Computed values

formula & system & method & remark & electron work function (EWF) with adsorbate [eV] \\
\hline
clean RuAl(110) slab & adsorbed atomic Br, areal coverage of 1.00 per square nanometer & r2SCAN on r2SCAN+rVV10 geometries & - & 4.83 \\
Ir(111) surface with a 1/4 ML (2×2) oxygen overlayer in fcc hollow sites & intact adsorbed benzene, areal coverage of 0.98 per square nanometer & r2SCAN on r2SCAN+rVV10 geometries & a bond of the surface opens & 4.72 \\
Ru(0001), with a quarter layer of O in hcp hollows (2×2) & intact adsorbed Hf(OMe)4, coverage 0.99 per nm² & r2SCAN on r2SCAN+rVV10 geometries & - & 4.46 \\
Mo(110), with half a layer of O in threefold hollows (2×1) & reacted SF6 (split into F3S (on O) and 3 × F (on Mo)), coverage 0.89 per nm² & r2SCAN on r2SCAN+rVV10 geometries & other products may be lower & 5.15 \\
bare Cu(111) & intact adsorbed SiH4, coverage 1.14 per nm² & r2SCAN on r2SCAN+rVV10 geometries & - & 4.59 \\
CoSi$_{2}$(111) without adsorbates, its outer trilayer consisting of one Co plane between two Si planes & reacted TaCl5 (split into Cl3Ta (on Co and Si), Cl (on Si) and Cl (on Co and Si)), areal coverage of 0.91 per square nanometer & r2SCAN on r2SCAN+rVV10 geometries & other products may be lower & 5.39 \\
pristine tungsten (110) substrate & reacted SiH2I2 (split into SiH2 (on W) and 2 × I (on W)), areal coverage of 0.88 per square nanometer & r2SCAN on r2SCAN+rVV10 geometries & other products may be lower & 4.18 \\
clean TiN(100) slab & reacted SiMe3Cl (split into C3H9Si (on N and Ti) and Cl (on Ti)), areal coverage of 0.86 per square nanometer & r2SCAN on r2SCAN+rVV10 geometries & other products may be lower & 3.18 \\
pristine NiSi(010) in the Pnma setting with b as the smallest lattice parameter & reacted MgCp2 (split into C5H5Mg (on Ni) and C5H5 (on Ni and Si)), areal coverage of 0.89 per square nanometer & r2SCAN on r2SCAN+rVV10 geometries & the thin slab distorts; the surface is metastable, as it has a lower form; other products may be lower & 4.27 \\
pristine cobalt (0001) substrate & reacted SiHMe3 (split into C3H9Si (on Co) and H (on Co)), areal coverage of 1.19 per square nanometer & r2SCAN on r2SCAN+rVV10 geometries & other products may be lower & 4.58 \\
bare NiAl(110) & intact adsorbed NH3, coverage 1.08 per nm² & r2SCAN on r2SCAN+rVV10 geometries & - & 3.74 \\
bare (001) surface of C54-TiSi$_{2}$ & reacted H2S (split into SH (on Si and Ti) and H (on Si and Ti)), areal coverage of 0.64 per square nanometer & r2SCAN on r2SCAN+rVV10 geometries & the thin slab distorts; the surface is metastable, as it has a lower form; other products may be lower & 3.78 \\
pristine rhodium (111) substrate & intact adsorbed Hf(NMe2)4, areal coverage of 1.01 per square nanometer & r2SCAN on r2SCAN+rVV10 geometries & - & 3.33 \\